According to DFT-r2SCAN, aluminum tetraoxycarbide (space group Cm) has a ΔH_f of -2.5 eV/atom. Experiment gives Al4CO4 (phase not stated) a formation enthalpy of -557.8 kcal/mol (298 K, critically assessed value).
At the DFT-r2SCAN level, BaIn₆ (space group R-3m) shows a ΔH_f of -0.3 eV/atom.
At the DFT-HSE06 level, Ba₂TiTeO₆ (space group Fm-3m) shows a ΔH_f of -2.4 eV/atom.
At the r2SCAN+rVV10 level, Cu₃ZnScTe₄ (space group P-43m) shows a ΔH_f of -0.4 eV/atom.
According to DFT-r2SCAN, CaLa₃C₆ (space group R3c) has a ΔH_f of -0.2 eV/atom.
According to r2SCAN+U+rVV10, manganese bromide (space group P-3m1) has a ΔH_f of -1.3 eV/atom. When it is measured, the formation enthalpy is -385.8 kJ/mol (C6, 298.15 K).
According to DFT-r2SCAN, Re₂SeS₃ (space group P-1) has a ΔH_f of -0.6 eV/atom.
According to DFT-r2SCAN, monoclinic MoO2 (space group P21/c) has a ΔH_f of -2.1 eV/atom. In the lab, MoO2 (P21/c) shows a formation enthalpy of -588 kJ/mol (298 K).
At the DFT-r2SCAN level, SrPtPb (space group Pnma) shows a ΔH_f of -0.8 eV/atom.
According to r2SCAN+rVV10, germania (space group I-4m2) has a ΔH_f of -1.8 eV/atom. When GeO2 (amorphous) is measured, the formation enthalpy is -128.3 kcal/mol (298 K, glass).
According to r2SCAN+rVV10, Sr₂SiAs₂F₂ (space group P-4m2) has a ΔH_f of -2.2 eV/atom.
At the DFT-r2SCAN level, SrLaBr₅ (space group P6₃/m) shows a ΔH_f of -2.3 eV/atom.
At the DFT-PBEsol level, CoZnSn₂ (space group P-3m1) shows a ΔH_f of -0.1 eV/atom.
At the DFT-r2SCAN level, V₃OsSi₄ (space group R3) shows a ΔH_f of -0.5 eV/atom.
According to DFT-r2SCAN, CsLuO₂ (space group R-3m) has a ΔH_f of -2.9 eV/atom.
According to DFT-r2SCAN, KLiBe₂F₆ (space group I4) has a ΔH_f of -3.4 eV/atom.
At the r2SCAN+rVV10 level, SrAcClF₄ (space group R3m) shows a ΔH_f of -4.1 eV/atom.
At the r2SCAN+U+rVV10 level, hexagonal strontium nickelate (space group P6₃/mmc) shows a ΔH_f of -1.9 eV/atom.
According to DFT-r2SCAN, SnGeSi2 (space group I-42d) has a ΔH_f of 0.1 eV/atom.
According to DFT-r2SCAN, NaCa₂SbS₄ (space group Fmm2) has a ΔH_f of -1.6 eV/atom.
According to DFT-r2SCAN, WRe₂Se₄ (space group P-1) has a ΔH_f of -0.5 eV/atom.
According to r2SCANh, LiCa₃NbN₄ (space group P-1) has a ΔH_f of -1.2 eV/atom.
At the DFT-r2SCAN level, CaZn₄Al₂Ge₂ (space group P4/mmm) shows a ΔH_f of -0.1 eV/atom.
According to DFT-PBEsol, SrCu₂Ge (space group R-3m) has a ΔH_f of -0.3 eV/atom.
According to r2SCAN+rVV10, Cs₂ZrSnTe₄ (space group P2/c) has a ΔH_f of -1.0 eV/atom.
At the DFT-r2SCAN level, TmOs₃B₂ (space group P6/mmm) shows a ΔH_f of -0.4 eV/atom.
According to r2SCAN+D4, GaHTe (space group Cmc2₁) has a ΔH_f of -0.2 eV/atom.
According to DFT-r2SCAN, Ra₂CuCd (space group R3m) has a ΔH_f of -0.1 eV/atom.
At the DFT (LDA) level, BaMgPt (space group Pnma) shows a ΔH_f of -0.7 eV/atom.
According to DFT-r2SCAN, Li₆ScAl₂ (space group P-3m1) has a ΔH_f of -0.1 eV/atom.
At the optB86b-vdW level, (NO₂)H₄F₅ (space group I-4) shows a ΔH_f of -1.3 eV/atom.
At the DFT-r2SCAN level, strontium tetrasulfide (space group C2) shows a ΔH_f of -0.9 eV/atom.